First-principles data

- Si(100)-(2×1), with one H on each dimer atom, band of the symmetric C-H stretch of CH3 bonded to C (4 modes per cell) at the reacting site after the step Si-H* + Ir(acac)3 → Si-Ir(acac)2* + Hacac, 1.2 nm² cell: rev-vdW-DF2 (remark: not checked against measurements; the product may have lower forms) out-of-plane IR intensity per cell 4.4 km/mol